Computed values

Q: What does r2SCAN give for the (001) face of Ni2Pd16B3 [C2/m]?
A: The surface energy is 1.39 J/m2.

Task: estimate the r2SCAN+rVV10 result for TlPb2O2I [P21/m].
Answer: density 8.34 g/cm³, energy above competing phases 10 meV/atom and cohesive energy 3.70 eV/atom

Task: estimate the r2SCAN result for HfSn3 [Cmmm].
Answer: volume 25.9 Å³/atom

Task: estimate the r2SCAN result for Cu2Ga5O2N [Cc].
Answer: energy of formation -0.81 eV/atom